DFT results

Task: estimate the PBEsol ΔSCF on r2SCAN+rVV10 geometries result for a C atom (in C5H5Co; bonded to H, 2 C and Co; one of 5 alike) of the adsorbed product of the step Co(C5H5)(CO)* → Co(C5H5)* + CO* (earlier: CoCp(CO)2 dissociates at its bond to CO) on pristine copper (111) substrate (at a coverage of 1.14/nm²) (remark: not checked against measurements; may be in another magnetic state; the product may have lower forms).
Answer: core-level C 1s binding-energy shift (relative to C bonded to H, 2 C and Co in gaseous CoCp(CO)2, after adding the adsorbate-free surface's work function) -2.08 eV

Q: What does PBEsol ΔSCF on r2SCAN+rVV10 geometries give for a C atom (bonded to 2 H, C and S) of intact adsorbed EtSH on HfO2(001) (monoclinic, fluorinated, bridging F: 7.6 nm⁻²) (at a coverage of 0.95/nm²) (remark: not checked against measurements; one of several forms of this termination; the surface is metastable, as it has a lower form)?
A: The C 1s core-level shift vs. C bonded to 2 H, C and S in gas-phase EtSH is -0.41 eV.

Q: What does r2SCAN ΔSCF on HSE06 geometries give for a C atom (bonded to 1 N at 1.43 Å and 3 C at 1.64 to 1.69 Å; bonded to the added N; 0.9 Å into the 4H-SiC from the interface at the Si face (0001) of 4H-SiC) at a regular C-C bond with added NH (charge 0; 0.1 Å into the 4H-SiC from the interface at the Si face (0001) of 4H-SiC) in a stack of model 4 of the polar SiO2/4H-SiC interfaces (remark: atoms' shifts narrowly missed their lab check; one small model of the interface; a bond of the stack has broken; the named bond stays whole, and another breaks)?
A: The shift in the carbon 1s core-electron binding energy from its mean inside the pristine 4H-SiC is 3.63 eV.

Task: estimate the PBEsol ΔSCF on r2SCAN+rVV10 geometries result for a C atom (in C6H14O3V; bonded to 3 H and C; one of 4 alike) of the adsorbed product of the step O-H* + VO(OiPr)3 → O-VO(OiPr)2* + iPrOH on hydroxylated α-Al2O3(0001) (15.3 bridging OH/nm²) (at a coverage of 0.73/nm²) (remark: not checked against measurements; the product may have lower forms).
Answer: core-level C 1s binding-energy shift (relative to C bonded to 3 H and C in gaseous VO(OiPr)3) -0.63 eV

Q: What does HSE06 ΔSCF on r2SCAN+rVV10 geometries give for a C atom (bonded to 3 H and N; C-N 1.50 Å) of intact adsorbed Ta(NMe2)5 on bare β-Si3N4(0001) (coverage 0.67 per nm²) (remark: not checked against measurements; the surface is metastable, as it has a lower form; at best metastable, as a reacted form is lower)?
A: The C 1s CLS relative to the C bound to 3 H and N in gas-phase PDMAT is -0.29 eV.

Task: estimate the HSE06 ΔSCF on r2SCAN+rVV10 geometries result for a C atom (in C12H21O5Ti; bonded to 3 C and Ti; C-C 1.46 to 1.53 Å, C-Ti 2.18 Å) of the adsorbed product of the step O-Ti(C5Me5)(OMe)2* + O3 → O-Ti(OMe)2(C5Me5O3)* (earlier: Ti(C5Me5)(OMe)3 binds at O-H and loses OMe as MeOH) on α-cristobalite SiO2(101) with 4.9 single silanols per nm² (coverage 0.61 per nm²) (remark: not checked against measurements; the product may have lower forms).
Answer: core-level C 1s binding-energy shift (relative to C bonded to 3 C and Ti in gaseous Ti(C5Me5)(OMe)3) -0.03 eV

Task: estimate the r2SCAN ΔSCF on r2SCAN+rVV10 geometries result for a C atom (bonded to 3 H and N; 2.0 Å above the adsorbate-free surface's top heavy atom; one of 2 alike) of intact adsorbed HfCp(NMe2)3 on hydroxylated anatase TiO2(001) at a terminal OH coverage of 4.7 nm⁻² (at a coverage of 0.78/nm²) (remark: not checked against measurements; the real surface's full reconstruction is left out; at best metastable, as a reacted form is lower).
Answer: C 1s binding energy shift vs. C bound to 3 H and N in HfCp(NMe2)3 vapor -0.47 eV, C 1s core-electron binding-energy shift excluding final-state screening, relative to C coordinated by 3 H and N in gas-phase HfCp(NMe₂)₃ 0.57 eV and final-state term of ΔE_B(C 1s) relative to C bonded to 3 H and N in gaseous Hf(C5H5)(NMe2)3 -1.04 eV

Task: estimate the PBEsol ΔSCF on r2SCAN+rVV10 geometries result for a C atom (in C6H15O3Ti; bonded to H, O and 2 C; one of 2 alike) of the adsorbed product of the step O-Ti(OiPr)3* + H2O → O-Ti(OH)(OiPr)2* + iPrOH (earlier: Ti(OiPr)4 binds at O-H and loses OiPr as iPrOH) on a-InGaZnO4 (6.9 OH/nm²) (at a coverage of 0.86/nm²) (remark: not checked against measurements; one small patch, and a learned potential made the glass; the surface is metastable, as it has a lower form; the product may have lower forms).
Answer: core-level C 1s binding-energy shift (relative to C bonded to H, O and 2 C in gaseous Ti(OiPr)4) -0.42 eV

Task: estimate the RPBE ΔSCF on r2SCAN+rVV10 geometries result for a C atom (bonded to H and 2 C, and to 2 Ru of the surface) of intact adsorbed ZrCp(NMe2)3 on pristine ruthenium (0001) substrate (at a coverage of 0.99/nm²) (remark: not checked against measurements; partly dissociated, with a bond stretched by over 18%).
Answer: core-level C 1s binding-energy shift (relative to C bonded to H, 2 C and Zr in gaseous ZrCp(NMe2)3, after adding the adsorbate-free surface's work function) -0.48 eV

Task: estimate the RPBE ΔSCF on r2SCAN+rVV10 geometries result for a C atom (bonded to 3 H and N; C-N 1.44 Å; one of 4 alike) of intact adsorbed Sn(NMe2)4 on pristine tungsten (110) substrate (at a coverage of 0.88/nm²) (remark: not checked against measurements; at best metastable, as a reacted form is lower).
Answer: C 1s BE shift vs. C bonded to 3 H and N in Sn(NMe2)4(g) (WF of adsorbate-free surface added) -1.15 eV

Q: What does HSE06 ΔSCF on r2SCAN+rVV10 geometries give for a C atom (in C5H7O2; bonded to 3 H and C; one of 2 alike) of reacted acetylacetone (enol) (split into C5H7O2 (on Si) and H (on Si)) on bare Si(111) reconstructed 2×2 with adatoms and rest atoms (at a coverage of 0.65/nm²) (remark: not checked against measurements; the real surface's full reconstruction is left out; other products may be lower; less sure, as electrons probably drifted into a level that the hole pulls down)?
A: The core-level shift of C 1s with respect to the C bonded to 3 H and C in gaseous acetylacetone, averaged over 2 such atoms is -0.78 eV.